Calculated properties

compound  case  functional  remark  O 1s binding energy shift in the initial-state approximation, relative to the O mean in the pristine film [eV]  initial-state O 1s core-level binding energy shift relative to the same atom in the defect-free structure [eV]
amorphous InGaZnO4  O atom (bonded to 3 In and 1 Ga; 3.38 Å from the defect) at an O vacancy holding one H (charge -1; as H on metal; the missing O was bonded to 2 Ga and 1 Zn; nearest metals In at 2.0 Å, In at 2.1 Å, In at 2.4 Å, Ga at 2.8 Å and Ga at 3.5 Å)  r2SCAN  not checked against measurements; a learned potential made the glass; it may ionize in a larger cell; metals trap two of the electrons, and in HSE06 such forms are almost never as stable as charge +1; without the cell's charged background, about 0.2 eV higher per unit of positive charge; with the core hole its sign may differ  -0.42  -0.35